1. tetragonal Ba₂Mg₄Sn₃Ge in P4̄m2: DFT-r2SCAN field gradient Vzz (Ba) 2.73 ×10²¹ V/m², field gradient's asymmetry (Ba) 0.26, quadrupole coupling size (Ba) 15.6 MHz, highest NQR line (Ba) 7.88 MHz, field gradient Vzz (Ge) -17.0 ×10²¹ V/m², field gradient's asymmetry (Ge) 0.00
2. tetragonal Sc₃Ru₂Ge in P4/mmm: DFT-r2SCAN field gradient Vzz (Ru) 2.84 ×10²¹ V/m², field gradient's asymmetry (Ru) 0.00, quadrupole coupling size (Ru) 31.5 MHz, highest NQR line (Ru) 9.46 MHz, field gradient Vzz (Ge) -2.40 ×10²¹ V/m², field gradient's asymmetry (Ge) 0.00